Computed values

Compound & Symmetry & System & Method & Remark & Surface energy per unit area [J/m^2] & experiment \\
\hline
Au4N3F3 & C2 & (100) surface, 9.0 Å film & PBE & - & 0.5 & - \\
Co2 Ni1 & P-3m1, trigonal & (0001) facet, t_film = 12.0 Å & r2SCAN & doubtful: it includes the strain energy of another functional's geometry & 2.5 & - \\
titanium dioxide (TiO2) & Pnma, orthorhombic & (001) facet, t_film = 4.5 Å & WC & doubtful: it includes the strain energy of another functional's geometry & 0.8 & TiO2 (rutile, P42/mnm): mean surface energy = 2.2 J/m² (calorimetry) \\
In2GaAlN4 & P3m1 & (11-20) surface, 5.1 Å film & SevenNet-0 (machine-learned potential) & - & 1.3 & - \\